KLaPbF6 [P3]
functional: DFT-HSE06
CBM effective mass: 1.40 m_0

ZrAgCu4 [F-43m]
functional: MACE-MPA-0 (machine-learned potential)
V/N: 14 Å³/atom

InAl3N3As [Pm], at 4 GPa
functional: AM05
density of states within about 0.2 eV of the Fermi energy: 0.064 states/eV per atom

zinc-blende AlP [F-43m], +1% biaxial strain in the (110) plane
functional: SevenNet-0 (machine-learned potential)
V/N: 21 Å³/atom

ZrTa2Al4 [I4/mmm]
functional: DFT-PBEsol
remark: without LO-TO splitting
highest optical phonon frequency at Γ: 428 cm⁻¹

Ta2CrRu [Fm-3m], on the lattice of Ta2WRu
functional: DFT-PBEsol
magnetization M: 0.0 Bohr magnetons per atom

K6S2Se [I4/mmm]
functional: PET-OMat-S (machine-learned potential)
Voigt–Reuss–Hill shear modulus: 8.22 GPa
Young's modulus (Voigt–Reuss–Hill average): 21.16 GPa
C11: 26.53 GPa
C12: 12.88 GPa
C13: 9.80 GPa
C33: 30.62 GPa

Au3Ag4 [Immm]
functional: r2SCAN+SOC
V/N: 17 Å³/atom

CaH4O2BrCl [Imm2]
functional: DFT-PBEsol
lowest zone-centre optic mode frequency (negative when imaginary): 37.71 cm⁻¹
orientationally averaged electronic relative permittivity εr,∞: 2.440
zero-frequency electronic refractive index (directional average): 1.562

BaRh2B2 [I4/mmm]
functional: MS2
density of states within about 0.2 eV of the Fermi energy: 0.240 states/eV per atom

W3TiRh2 [Fmm2]
functional: DFT-PBEsol
lowest zone-centre optic mode frequency (negative when imaginary): -29.39 cm⁻¹

RbCsPb2As2 [C2/m]
functional: SevenNet-l3i5 (machine-learned potential)
remark: without LO-TO splitting
highest optical phonon frequency at Γ: 156 cm⁻¹